Calculated properties

MgZrO3 (R-3c) by HSE06 => formation energy -3.19 eV/atom